Computed values

At the evGW@r²SCAN level, Rb3BAs2 in C2/c, No. 15 shows a calculated minimum direct band gap of 3.275 eV.
According to rVV10, 3R-molybdenum(IV) sulfide in R3m, No. 160 ([1-100] axis strained uniaxially by +2%) has an elastic strain energy of 4.006 meV per atom and a uniaxial stress σ (positive in tension) of 3.582 GPa.
According to HSE06+D3(BJ), SnTaSSe3 in P3m1, No. 156 ([11-20]–[1-100] shear strain: +1.5%) has a density of states within about 0.2 eV of the Fermi energy of 0.280 states/eV per atom, an elastic strain energy of 0.756 meV per atom and a shearing stress (τ) of 0.769 GPa.
According to r²SCAN, the Ca-Ag-Zn-Al compound CaAgZn2Al in Imm2, No. 44 has a density of states within about 0.2 eV of the Fermi energy of 0.471 states/eV per atom, a free-carrier plasma energy averaged over all directions of 6.892 eV and a product of resistivity and electron mean free path, averaged over directions of 9.402 10⁻¹⁶ Ω m².
According to BEEF-vdW, Li6Ag2B (lithium silver boride) in Fm-3m, No. 225 has a ΔH_f of 0.1 eV atom⁻¹.
At the GGA-PBEsol level, ordered AlP0.75As0.25 in P-4m2, No. 115 ([100] axis strained uniaxially by -1.6%) shows an average volume per atom of 21 Å³/atom.
According to HISS, the Rh-Ag compound RhAg4 in I4/m, No. 87 ([001] axis strained uniaxially by +2.4%) has an average volume per atom of 17 Å³/atom.
According to SCAN, ordered TaAs1.25P0.75 in P1, No. 1 (remark: doubtful: it includes the strain energy of another functional's geometry) has a ΔH_f of -0.6 eV atom⁻¹.
According to r²SCAN, PdNi2Ge4 (palladium nickel germanide) in R-3m, No. 166 (biaxial ε_∥ = +3%, (0001) plane) has a lattice strain Δd/d_0 of the (0001) planes of -1.687 %.
According to r²SCAN, AgCuGa2Se4 in I-42m (on the lattice of AgCuAl2Se4) has a ⟨d_NN⟩ of 2.434 Å and a mean bond length between the Ga site and its 4 nearest neighbours of 2.440 Å.
At the DD-r²SCANH level, VBi2SbO8 in I-4, No. 82 (at a pressure of 10 GPa) shows a calculated energy band gap of 3.6 eV.
According to N12, KRbAuBr3Cl in Pm has a density of states within about 0.4 eV of the Fermi energy of 0.330 states/eV per atom and an energy relative to the composition-weighted average of Rb2AuBr3Cl and K2AuBr3Cl in their Amm2 forms of 0.093 meV per atom.
At the MACE-MPA-0 (machine-learned potential) level, Mo4AlC2As in P-6m2 shows a G_VRH of 90.66 GPa, a polycrystalline Young's modulus (Hill) of 234.4 GPa, a C11 of 307.4 GPa, a C12 of 121.9 GPa, a C13 of 139.0 GPa and a C33 of 281.5 GPa.
At the HSE level, the Zr-Ag-Zn compound Zr3AgZn2 in P4/mmm, No. 123 (remark: doubtful: it includes the strain energy of another functional's geometry) shows a ΔH_f of -0.1 eV atom⁻¹.
At the AM05 level, the Ti-Ru-Pt-Al compound Ti2Ru3PtAl2 in I-4m2, No. 119 shows an average volume per atom of 14 Å³/atom.
At the r²SCAN level, dipotassium disulfide (KS) in P-6m2, No. 187 shows a lowest zone-centre optic mode frequency (negative when imaginary) of 105.8 cm^-1, a directionally averaged lattice thermal conductivity κ_L at 300 K of 1.305 W/m-K, a κ_ph(300 K) perpendicular to the c axis of 1.456 W/m-K and an isotropic average of the lattice thermal conductivity tensor at 300 K in the absence of isotopic disorder of 1.307 W/m-K.